According to r²SCAN, IrNiPtCu3 (P3m1, no. 156) (1 + 1 superlattice) has a magnetic moment per atom of 0.21 μ_B/atom. According to r²SCAN, hexagonal MnNiGe has a magnetic moment per atom of 1.22 μ_B/atom. At the GGA-PBEsol level, TaVCo6 (Cmme, no. 67) (2 + 2 superlattice) shows a magnetic moment per atom of 0.51 μ_B/atom. At the vdW-DF-cx level, a sheet of MnBi2Te4 (two layers, parallel, Te over a deeper Te) shows a magnetic moment per atom of 0.71 μ_B/atom.